DFT (r2SCAN) predicts that barium zirconium niobium oxide (Ba₂ZrNbO₆) (No. 225) has a relative increase in electrical resistivity with temperature at 300 K of 0.48 % per K, an electrical resistivity at 77 K of 1.1 micro-ohm cm, a 8 nm wire resistivity at 300 K along the best of three axes of 33 micro-ohm cm, a current-weighted average electron MFP ⟨ℓ⟩ at 300 K of 14 nm, a τ_Drude (300 K) of 25 fs and an electronic heat conductivity λe at 300 K by the Wiedemann–Franz–Lorenz law of 43 W/mK.
DFT (r2SCAN) gives nickel rhodium arsenide (NiRhAs) (No. 129) a relative increase in electrical resistivity with temperature at 300 K of 0.36 % per K, an electrical resistivity at 77 K of 2.3 micro-ohm cm, a 8 nm wire resistivity at 300 K along the best of three axes of 51 micro-ohm cm, a current-weighted average electron MFP ⟨ℓ⟩ at 300 K of 22 nm, a τ_Drude (300 K) of 33 fs and an electronic heat conductivity λe at 300 K by the Wiedemann–Franz–Lorenz law of 54 W/mK.